Calculated properties

* orthorhombic Pb2ZrTiO6 in Amm2: GGA-PBEsol lowest optical phonon at the zone centre (negative if imaginary) -49.24 cm⁻¹